First-principles data

## GaMn4C2As (P-6m2), (11-20) face, 7.3 Å thick film
PET-OMat-S (machine-learned potential) results
surface energy: 1.63 J/m2

## Bi2RuNaO6 (P21/c), (001) face, 4.0 Å thick film
PBEsol results
remark: not the ground state
surface energy: 0.83 J/m2

## VCr2Pt8 (Immm), (001) surface, 17.3 Å film
vdW-DF2 results
remark: doubtful: it includes the strain energy of another functional's geometry
surface energy: 1.30 J/m2

## Zn2Pt3Ti2 (R-3m), (10-11) face, 11.2 Å thick film
OFR2 results
remark: doubtful: it includes the strain energy of another functional's geometry
surface energy: 1.90 J/m2